DFT results

Compound & Space group & Theory & Result \\
\hline
LaPt4B & P6/mmm & r²SCAN & electronic density of states N(EF) with SO coupling 0.31 per eV per atom; atomization energy per atom with SOC 5.96 eV/atom \\
ZnIr2Sr2 & Immm, #71 & r²SCAN & ⟨V_Bader⟩(Sr) 19.1 Å3; ⟨V_Bader⟩(Ir) 28.5 Å3; ⟨V_Bader⟩(Zn) 18.7 Å3 \\
Rh3Zn2Ge2 & R-3m & r²SCAN & Rh 4d PDOS at EF (states/eV/Rh atom) 0.58; Zn 3d PDOS at EF (states/eV/Zn atom) 0.015; Ge 4s PDOS at EF (states/eV/Ge atom) 0.049; Ge 4p PDOS at EF (states/eV/Ge atom) 0.35 \\
Ga4Ni3Y & P4/mmm, #123 & r²SCAN & CIE L* 80; colour parameter a* 1; CIELAB b* 6; C* (CIELAB color) 6 \\